First-principles data

zinc-blende GaP (F-43m), Te on P's site next to a vacancy of P, charge +2, atom: Ga with 2 P at 2.41 Å, 1 Ga at 2.80 Å and 1 Te at 2.82 Å, 1.8 Å from the defect by HSE06 ΔSCF on r²SCAN geometries (remark: such values missed their lab check, which had only other elements; one k-point can split like atoms by about 0.3 eV) => Ga 2p core-level binding energy shift from the defect-free crystal 0.57 eV
amorphous Ga-Zn oxide (Ga:Zn = 5:1), Ga atom (neighbours O at 1.82, 1.82, 1.82 and 1.91 Å; nearest metal Ga at 3.02 Å), defect-free, quenched sample 4 by HSE06 ΔSCF on r²SCAN geometries (remark: not checked against measurements; a learned potential made the glass) => Ga 2p chemical shift in binding energy, referenced to the average of all Ga sites in the defect-free film 0.11 eV